According to r2SCAN+rVV10, InAt (Cmcm) has a minimum indium–astatine bond distance d_min of 3.30 Å.
At the r2SCAN+rVV10 level, Ac3PmCs4S8 (R-3m) shows a minimum promethium–sulfur bond distance d_min of 2.89 Å, a minimum actinium–sulfur bond distance d_min of 2.99 Å and a minimum cesium–sulfur bond distance d_min of 3.52 Å.
According to r²SCAN, MgGa (P4/mmm) has a minimum magnesium–gallium bond distance d_min of 2.94 Å.
According to r²SCAN, Rh2PdSn (P4/mmm) has a minimum rhodium–palladium bond distance d_min of 2.76 Å and a minimum rhodium–tin bond distance d_min of 2.76 Å.